First-principles data

PBEsol with a finer k-mesh on r2SCAN+rVV10 geometries run on polar o-phase (Pca21) Hf₀.₅Zr₀.₅O₂ (111) layer between two grounded Ir (111) contacts, 6 cation planes thick, ordered alloy, fcc Ir strained to fit the film, abrupt single-domain model, polarization counted from cubic fluorite, polarized from bottom to top, with one O vacancy just under cation plane 3 from the bottom (by its place in the cubic fluorite), on a site that is threefold in the bulk, one per 45 Å², neutral cell (remark: not checked against measurements; includes a local reversal of the film's polarization) finished: ΔE_vac (ref. O₂, 0 K, uncorrected) = 5.47 eV
r2SCAN+rVV10 run on a shorted capacitor of polar (Pca21) Hf0.5Zr0.5O2 (111) between Pt(111) electrodes, 6 cation planes thick, ordered alloy, fcc Pt strained to fit the film, abrupt single-domain model, polarization counted from cubic fluorite, polarized from bottom to top, with one O vacancy just under cation plane 2 from the bottom (by its place in the cubic fluorite), on a site that is fourfold in the bulk, one per 45 Å², neutral cell (remark: not checked against measurements; an electrode reconstructed; includes a local reversal of the film's polarization) finished: ΔE_vac (ref. O₂, 0 K, uncorrected) = 3.92 eV